DFT results

formula  symmetry  system  method  remark  substitution energy [eV]
Cu3Au-type Pt₃Ti  -  Al-for-Pt substitution (Al_Pt), 1 in 24  PET-OMat-S (machine-learned potential)  -  -0.08
Ta₃TiO₆  R-3  S-for-O substitution (S_O) (4-fold site), 1 in 24  SevenNet-0 (machine-learned potential)  -  3.15
HfZr2TiN2  Amm2  O substituting for N (next to 2 Hf, 2 Ti and 2 Zr), 1 in 8  vdW-DF  doubtful: it includes the strain energy of another functional's geometry  -1.36
Ta4Al3  P6/mmm  V substituting for Ta (8-fold site), 1 in 16  r2SCAN+D3(BJ)+SOC  doubtful: it includes the strain energy of another functional's geometry  0.02